AlN(0001), with three F for every four top Al atoms, surface Al atom (bonded to 3 N, and to Cl of the adsorbate; 1.7 Å below the adsorbate-free surface's top heavy atom) beside reacted SiH2Cl2 (split into ClH2Si (on Al and F) and Cl (on Al)), coverage 1.00 per nm² | r²SCAN on r²SCAN+rVV10 geometries (remark: the slab has an unscreened polarization field; other products may be lower) | Q_Bader of Al (ground state) 2.39 e | final-state partial charge on Al from Bader analysis, including the charge of the core hole 2.64 e